{"compound": "HfO2", "space_group": "P21/c", "system": "baddeleyite structure, axes a < b < c, β = 100°, in biaxial tension in (001), equal strains in the plane, free along its normal", "method": "r2SCAN", "distance between the Hf-O neighbours that the load stretches most (at 0% biaxial strain) [Å]": 2.231, "distance between the Hf-O neighbours that the load stretches most (at 0.8% biaxial strain) [Å]": 2.245, "distance between the Hf-O neighbours that the load stretches most (at 2% biaxial strain) [Å]": 2.268, "distance between the Hf-O neighbours that the load stretches most (at 4% biaxial strain) [Å]": 2.319, "distance between the Hf-O neighbours that the load stretches most (at 5% biaxial strain) [Å]": 2.376, "distance between the Hf-O neighbours that the load stretches most (at 5.5% biaxial strain) [Å]": 2.403}